AlGaIn2N4 in P3m1, No. 156, (0001) plane strained biaxially by -1%
functional: PET-MAD-S 1.6 (machine-learned potential)
strain energy per atom: 2.746 meV per atom
direction-averaged in-plane stress σip (positive for tension): -3.394 GPa

Au4BiIn7 in Amm2, No. 38, (100) plane strained biaxially by +1.6%
functional: PET-OMat-S (machine-learned potential)
strain energy per atom: 2.221 meV per atom
direction-averaged in-plane stress σip (positive for tension): 0.835 GPa

O6Pb2TiZr in R3m, No. 160, (0001) plane strained biaxially by +1.6%
functional: WC
remark: doubtful: it includes the strain energy of another functional's geometry
strain energy per atom: 6.500 meV per atom

β-Ge3N4 in P63/m, -1.5% biaxial strain in the (0001) plane
functional: CHGNet 0.3.0+D3(BJ) (machine-learned potential)
strain energy per atom: 4.747 meV per atom
direction-averaged in-plane stress σip (positive for tension): -4.195 GPa

BaSrTi2O6 in Fm-3m, +2.4% biaxial strain in the (001) plane
functional: MACE-MPA-0 (machine-learned potential)
strain energy per atom: 13.80 meV per atom
direction-averaged in-plane stress σip (positive for tension): 6.918 GPa

Cs2NiO2 in I4/mmm, No. 139, (001) plane strained biaxially by -1.6%
functional: SevenNet-l3i5+D3(BJ) (machine-learned potential)
strain energy per atom: 1.768 meV per atom
direction-averaged in-plane stress σip (positive for tension): -0.681 GPa

AgCu5Sn2 in Pmm2, No. 25, (001) plane strained biaxially by -1.6%
functional: PET-OMAD-S (machine-learned potential)
strain energy per atom: 2.974 meV per atom
direction-averaged in-plane stress σip (positive for tension): -2.111 GPa

FeMnNi6 in Fm-3m, No. 225, (001) plane strained biaxially by -1.5%
functional: MEAM (force field)
strain energy per atom: 3.573 meV per atom
direction-averaged in-plane stress σip (positive for tension): -3.473 GPa

gamma′-Fe3NNi, under uniaxial strain of +0.75% in the [110] direction
functional: LDA
remark: doubtful: it includes the strain energy of another functional's geometry
strain energy per atom: 2.951 meV per atom

FPSbTl in R3m, No. 160, under uniaxial strain of +1.5% in the [1-100] direction
functional: LDA
remark: doubtful: it relaxed to a cell whose proportions differ from the given one's by over 8%
strain energy per atom: 0.675 meV per atom
uniaxial tensile stress (negative in compression): 0.720 GPa

AlCuO6Ti2 in R3, No. 146, -3% [1-100] uniaxial strain, lateral dimensions fixed
functional: rigid-ion Morse (force field)
strain energy per atom: 10.27 meV per atom
uniaxial tensile stress (negative in compression): -12.01 GPa

As2GaIn2Sb in P-3m1, No. 164, (0001) plane strained biaxially by -0.8%
functional: MACE-MPA-0 (machine-learned potential)
strain energy per atom: 0.646 meV per atom
direction-averaged in-plane stress σip (positive for tension): -0.556 GPa

Na3Ag3O2I2 in P-4m2, +1% biaxial strain in the (001) plane
functional: PBEsol
strain energy per atom: 0.568 meV per atom
direction-averaged in-plane stress σip (positive for tension): 0.540 GPa

TiSi3C4 in P-4m2, +1.2% uniaxial strain along [001]
functional: MACE-MPA-0 (machine-learned potential)
strain energy per atom: 0.960 meV per atom
uniaxial tensile stress (negative in compression): 2.303 GPa

La3NbO7 in Cmcm, +3% biaxial strain in the (001) plane
functional: PET-OMat-S+D3(BJ) (machine-learned potential)
strain energy per atom: 19.64 meV per atom
direction-averaged in-plane stress σip (positive for tension): 6.661 GPa

ordered Sn0.5Ge0.5O2 in Cmmm, No. 65, under uniaxial strain of +3% in the [001] direction
functional: PET-MAD-S 1.6 (machine-learned potential)
strain energy per atom: 9.732 meV per atom
uniaxial tensile stress (negative in compression): 9.511 GPa